Simulation summary

Nb-for-W substitution in amorphous W₆₄B₂₀N₁₆, arithmetic mean over sites; PBEsol on r2SCAN geometries (remark: not checked against measurements; a learned potential made the glass; sites were chosen for an easy hop of the host's atom); energy gained on bringing a W vacancy from far away to a neighbouring site 0.46 eV; migration barrier into a neighboring W vacancy 0.46 eV; vacancy-mechanism activation energy referenced to W self-diffusion, ΔEm − Eb with Eb positive for attraction -0.73 eV
Y on W's site in amorphous W2C, mean over sites; PBEsol on r2SCAN geometries (remark: not checked against measurements; a learned potential made the glass; sites were chosen for an easy hop of the host's atom); energy gained on bringing a W vacancy from far away to a neighbouring site 0.69 eV